{"compound": "Mo(110) surface under thermal ALD of Mo with MoF₅, CH₃CH₂I and H₂ supplied in turn", "system": "doses: 10 Pa for 2 s then 100 Pa for 10 s then 100 Pa for 10 s, with 5 s purges", "method": "a mean-field microkinetic model on RPBE//rev-vdW-DF2 (worse than guessing on published processes)", "remark": "this model missed its lab check; etching, with solid Mo2C favoured; that may be false, as this functional puts deposition too far uphill; etching may be this functional's error", "net Mo atom uptake per ALD cycle at 400 °C [atoms/nm²]": -0.41}